DFT results

We ran PBEsol on vacancy-ordered double perovskite Rb2SnBr6 (space group Fm-3m) and found that its n_e − n_o is 0.000.
When silver(I) chloride (space group #216) is calculated with PBE+D3(BJ), the n_e − n_o is 0.000.